Simulation summary

With r²SCAN, we obtain for SrMgAl<sub>2</sub> (Cmcm) (remark: metallic, and in good metals electrons carry most of the heat) a Pugh's ductility index (B/G) of 1.30, a longitudinal sound velocity of 5.56 km/s, a shear wave velocity of 3.43 km/s, a v<sub>m</sub> of 3.78 km/s, a characteristic Debye temperature Θ of 385 K and a theoretical minimum κ<sub>L</sub> of 0.81 W m⁻¹ K⁻¹. Calculations on Y<sub>2</sub>Pd<sub>3</sub>ZnSi<sub>4</sub> (P-4m2) with r²SCAN (remark: metallic, and in good metals electrons carry most of the heat) yield a Pugh's ductility index (B/G) of 2.96, a longitudinal sound velocity of 5.40 km/s, a shear wave velocity of 2.61 km/s, a v<sub>m</sub> of 2.93 km/s, a characteristic Debye temperature Θ of 339 K and a theoretical minimum κ<sub>L</sub> of 0.89 W m⁻¹ K⁻¹. With r²SCAN, we obtain for ZrRuAs (P-62m) (remark: metallic, and in good metals electrons carry most of the heat) a Pugh's ductility index (B/G) of 2.31, a longitudinal sound velocity of 5.94 km/s, a shear wave velocity of 3.11 km/s, a v<sub>m</sub> of 3.48 km/s, a characteristic Debye temperature Θ of 407 K and a theoretical minimum κ<sub>L</sub> of 1.0 W m⁻¹ K⁻¹. Calculations on VAl2 (I41/amd) with r²SCAN (remark: metallic, and in good metals electrons carry most of the heat) yield a Pugh's ductility index (B/G) of 1.50, a longitudinal sound velocity of 7.95 km/s, a shear wave velocity of 4.72 km/s, a v<sub>m</sub> of 5.22 km/s, a characteristic Debye temperature Θ of 640 K and a theoretical minimum κ<sub>L</sub> of 1.6 W m⁻¹ K⁻¹. Calculations on Ba<sub>2</sub>PdAuIn<sub>4</sub> (Amm2) with r²SCAN (remark: metallic, and in good metals electrons carry most of the heat) yield a Pugh's ductility index (B/G) of 2.30, a longitudinal sound velocity of 3.05 km/s, a shear wave velocity of 1.60 km/s, a v<sub>m</sub> of 1.79 km/s, a characteristic Debye temperature Θ of 175 K and a theoretical minimum κ<sub>L</sub> of 0.38 W m⁻¹ K⁻¹. With r²SCAN, we obtain for Ba2PtAg (P21/m) (remark: metallic, and in good metals electrons carry most of the heat) a Pugh's ductility index (B/G) of 2.25, a longitudinal sound velocity of 2.70 km/s, a shear wave velocity of 1.43 km/s, a v<sub>m</sub> of 1.60 km/s, a characteristic Debye temperature Θ of 149 K and a theoretical minimum κ<sub>L</sub> of 0.30 W m⁻¹ K⁻¹. With r²SCAN, we obtain for Sc2Zr2CBi2 (I4/mmm) (remark: metallic, and in good metals electrons carry most of the heat) a Pugh's ductility index (B/G) of 2.46, a longitudinal sound velocity of 4.11 km/s, a shear wave velocity of 2.11 km/s, a v<sub>m</sub> of 2.36 km/s, a characteristic Debye temperature Θ of 250 K and a theoretical minimum κ<sub>L</sub> of 0.59 W m⁻¹ K⁻¹. Calculations on Sc₄PdZnGa₂ (R-3m) with r²SCAN (remark: metallic, and in good metals electrons carry most of the heat) yield a Pugh's ductility index (B/G) of 1.98, a longitudinal sound velocity of 5.31 km/s, a shear wave velocity of 2.92 km/s, a v<sub>m</sub> of 3.25 km/s, a characteristic Debye temperature Θ of 366 K and a theoretical minimum κ<sub>L</sub> of 0.89 W m⁻¹ K⁻¹. Calculations on MnRuAs (P-62m) with r²SCAN (remark: metallic, and in good metals electrons carry most of the heat) yield a Pugh's ductility index (B/G) of 2.31, a longitudinal sound velocity of 5.59 km/s, a shear wave velocity of 2.93 km/s, a v<sub>m</sub> of 3.28 km/s, a characteristic Debye temperature Θ of 398 K and a theoretical minimum κ<sub>L</sub> of 1.1 W m⁻¹ K⁻¹. With r²SCAN+rVV10, we obtain for Ag<sub>2</sub>HgSnSe<sub>3</sub>S (Cm) a Pugh's ductility index (B/G) of 3.64, a longitudinal sound velocity of 2.99 km/s, a shear wave velocity of 1.34 km/s, a v<sub>m</sub> of 1.51 km/s, a characteristic Debye temperature Θ of 151 K and a theoretical minimum κ<sub>L</sub> of 0.35 W m⁻¹ K⁻¹. Calculations on PbFeO(BO<sub>3</sub>) (Pnma) with r²SCAN+U yield a Pugh's ductility index (B/G) of 1.94, a longitudinal sound velocity of 4.39 km/s, a shear wave velocity of 2.42 km/s, a v<sub>m</sub> of 2.70 km/s, a characteristic Debye temperature Θ of 345 K and a theoretical minimum κ<sub>L</sub> of 0.94 W m⁻¹ K⁻¹. With r²SCAN, we obtain for BaAu<sub>2</sub>Zn<sub>2</sub> (I4/mmm) (remark: metallic, and in good metals electrons carry most of the heat) a Pugh's ductility index (B/G) of 4.28, a longitudinal sound velocity of 2.92 km/s, a shear wave velocity of 1.23 km/s, a v<sub>m</sub> of 1.40 km/s, a characteristic Debye temperature Θ of 146 K and a theoretical minimum κ<sub>L</sub> of 0.37 W m⁻¹ K⁻¹. With r²SCAN, we obtain for Sc<sub>3</sub>ZrB<sub>8</sub> (P6/mmm) (remark: metallic, and in good metals electrons carry most of the heat) a Pugh's ductility index (B/G) of 0.97, a longitudinal sound velocity of 10.7 km/s, a shear wave velocity of 7.06 km/s, a v<sub>m</sub> of 7.73 km/s, a characteristic Debye temperature Θ of 1064 K and a theoretical minimum κ<sub>L</sub> of 3.0 W m⁻¹ K⁻¹. With r²SCAN, we obtain for La5AlSi2 (I4/mcm) (remark: metallic, and in good metals electrons carry most of the heat) a Pugh's ductility index (B/G) of 1.86, a longitudinal sound velocity of 3.75 km/s, a shear wave velocity of 2.10 km/s, a v<sub>m</sub> of 2.34 km/s, a characteristic Debye temperature Θ of 225 K and a theoretical minimum κ<sub>L</sub> of 0.46 W m⁻¹ K⁻¹. With r²SCAN, we obtain for Ti2Co3Ga (P-3m1) (remark: metallic, and in good metals electrons carry most of the heat) a Pugh's ductility index (B/G) of 1.76, a longitudinal sound velocity of 6.45 km/s, a shear wave velocity of 3.67 km/s, a v<sub>m</sub> of 4.08 km/s, a characteristic Debye temperature Θ of 522 K and a theoretical minimum κ<sub>L</sub> of 1.4 W m⁻¹ K⁻¹. Calculations on Ag<sub>2</sub>BeSnS<sub>4</sub> (I-42m) with r²SCAN yield a Pugh's ductility index (B/G) of 3.01, a longitudinal sound velocity of 4.55 km/s, a shear wave velocity of 2.18 km/s, a v<sub>m</sub> of 2.46 km/s, a characteristic Debye temperature Θ of 264 K and a theoretical minimum κ<sub>L</sub> of 0.65 W m⁻¹ K⁻¹. Calculations on LaMg10Zn2 (Fmmm) with r²SCAN (remark: metallic, and in good metals electrons carry most of the heat) yield a Pugh's ductility index (B/G) of 1.34, a longitudinal sound velocity of 5.51 km/s, a shear wave velocity of 3.37 km/s, a v<sub>m</sub> of 3.72 km/s, a characteristic Debye temperature Θ of 394 K and a theoretical minimum κ<sub>L</sub> of 0.86 W m⁻¹ K⁻¹. Calculations on ScHfNi<sub>4</sub>Ga<sub>2</sub> (P-6m2) with r²SCAN (remark: metallic, and in good metals electrons carry most of the heat) yield a Pugh's ductility index (B/G) of 2.42, a longitudinal sound velocity of 5.17 km/s, a shear wave velocity of 2.67 km/s, a v<sub>m</sub> of 2.99 km/s, a characteristic Debye temperature Θ of 368 K and a theoretical minimum κ<sub>L</sub> of 1.0 W m⁻¹ K⁻¹. Calculations on Nb<sub>8</sub>Mo (I4/mmm) with r²SCAN (remark: metallic, and in good metals electrons carry most of the heat) yield a Pugh's ductility index (B/G) of 11.3, a longitudinal sound velocity of 4.82 km/s, a shear wave velocity of 1.36 km/s, a v<sub>m</sub> of 1.55 km/s, a characteristic Debye temperature Θ of 177 K and a theoretical minimum κ<sub>L</sub> of 0.62 W m⁻¹ K⁻¹. Calculations on Bi<sub>4</sub>V<sub>2</sub>O<sub>11</sub> (Cm) with r²SCAN yield a Pugh's ductility index (B/G) of 1.74, a longitudinal sound velocity of 3.45 km/s, a shear wave velocity of 1.97 km/s, a v<sub>m</sub> of 2.19 km/s, a characteristic Debye temperature Θ of 269 K and a theoretical minimum κ<sub>L</sub> of 0.70 W m⁻¹ K⁻¹. With r²SCAN+U+rVV10, we obtain for C<sub>5</sub>H<sub>11</sub>MnNO<sub>6</sub> (Cc) a Pugh's ductility index (B/G) of 2.89, a longitudinal sound velocity of 4.66 km/s, a shear wave velocity of 2.27 km/s, a v<sub>m</sub> of 2.55 km/s, a characteristic Debye temperature Θ of 362 K and a theoretical minimum κ<sub>L</sub> of 1.2 W m⁻¹ K⁻¹. With r²SCAN+rVV10, we obtain for C<sub>7</sub>H<sub>13</sub>O<sub>8</sub>N (P1) a Pugh's ductility index (B/G) of 2.88, a longitudinal sound velocity of 4.51 km/s, a shear wave velocity of 2.20 km/s, a v<sub>m</sub> of 2.47 km/s, a characteristic Debye temperature Θ of 361 K and a theoretical minimum κ<sub>L</sub> of 1.2 W m⁻¹ K⁻¹. With r²SCAN, we obtain for Y<sub>2</sub>AuAl<sub>6</sub>Si<sub>4</sub> (R-3m) (remark: metallic, and in good metals electrons carry most of the heat) a Pugh's ductility index (B/G) of 1.71, a longitudinal sound velocity of 6.17 km/s, a shear wave velocity of 3.53 km/s, a v<sub>m</sub> of 3.93 km/s, a characteristic Debye temperature Θ of 433 K and a theoretical minimum κ<sub>L</sub> of 1.0 W m⁻¹ K⁻¹. With r²SCAN, we obtain for Hf<sub>4</sub>SnC<sub>2</sub>S (P-6m2) (remark: metallic, and in good metals electrons carry most of the heat) a Pugh's ductility index (B/G) of 1.48, a longitudinal sound velocity of 5.16 km/s, a shear wave velocity of 3.08 km/s, a v<sub>m</sub> of 3.41 km/s, a characteristic Debye temperature Θ of 402 K and a theoretical minimum κ<sub>L</sub> of 0.99 W m⁻¹ K⁻¹. Calculations on CaBi<sub>2</sub>O<sub>4</sub> (Imma) with r²SCAN yield a Pugh's ductility index (B/G) of 4.81, a longitudinal sound velocity of 4.40 km/s, a shear wave velocity of 1.77 km/s, a v<sub>m</sub> of 2.01 km/s, a characteristic Debye temperature Θ of 233 K and a theoretical minimum κ<sub>L</sub> of 0.67 W m⁻¹ K⁻¹. With r²SCAN+U, we obtain for KW<sub>3</sub>Cl<sub>9</sub> (P-31m) a Pugh's ductility index (B/G) of 1.88, a longitudinal sound velocity of 2.32 km/s, a shear wave velocity of 1.30 km/s, a v<sub>m</sub> of 1.44 km/s, a characteristic Debye temperature Θ of 145 K and a theoretical minimum κ<sub>L</sub> of 0.31 W m⁻¹ K⁻¹. With r²SCAN, we obtain for strontium fluorotitanate (Fm-3m) a Pugh's ductility index (B/G) of 2.70, a longitudinal sound velocity of 5.51 km/s, a shear wave velocity of 2.74 km/s, a v<sub>m</sub> of 3.08 km/s, a characteristic Debye temperature Θ of 339 K and a theoretical minimum κ<sub>L</sub> of 0.84 W m⁻¹ K⁻¹. With r²SCAN, we obtain for MoPd<sub>6</sub>Cu (P4/mmm) (remark: metallic, and in good metals electrons carry most of the heat) a Pugh's ductility index (B/G) of 2.56, a longitudinal sound velocity of 5.17 km/s, a shear wave velocity of 2.62 km/s, a v<sub>m</sub> of 2.94 km/s, a characteristic Debye temperature Θ of 358 K and a theoretical minimum κ<sub>L</sub> of 0.97 W m⁻¹ K⁻¹. Calculations on ScPtGa (P-62m) with r²SCAN (remark: metallic, and in good metals electrons carry most of the heat) yield a Pugh's ductility index (B/G) of 2.84, a longitudinal sound velocity of 4.50 km/s, a shear wave velocity of 2.20 km/s, a v<sub>m</sub> of 2.47 km/s, a characteristic Debye temperature Θ of 285 K and a theoretical minimum κ<sub>L</sub> of 0.74 W m⁻¹ K⁻¹. Calculations on Mn4Co8Ga3As (R-3m) with r²SCAN (remark: metallic, and in good metals electrons carry most of the heat) yield a Pugh's ductility index (B/G) of 1.93, a longitudinal sound velocity of 6.16 km/s, a shear wave velocity of 3.41 km/s, a v<sub>m</sub> of 3.80 km/s, a characteristic Debye temperature Θ of 502 K and a theoretical minimum κ<sub>L</sub> of 1.4 W m⁻¹ K⁻¹. With r²SCAN, we obtain for Zr<sub>4</sub>N (Cmce) (remark: metallic, and in good metals electrons carry most of the heat) a Pugh's ductility index (B/G) of 1.86, a longitudinal sound velocity of 5.61 km/s, a shear wave velocity of 3.14 km/s, a v<sub>m</sub> of 3.50 km/s, a characteristic Debye temperature Θ of 387 K and a theoretical minimum κ<sub>L</sub> of 0.91 W m⁻¹ K⁻¹. Calculations on InAsSe (Pnma) with r²SCAN+rVV10 yield a Pugh's ductility index (B/G) of 1.77, a longitudinal sound velocity of 2.70 km/s, a shear wave velocity of 1.53 km/s, a v<sub>m</sub> of 1.71 km/s, a characteristic Debye temperature Θ of 170 K and a theoretical minimum κ<sub>L</sub> of 0.36 W m⁻¹ K⁻¹.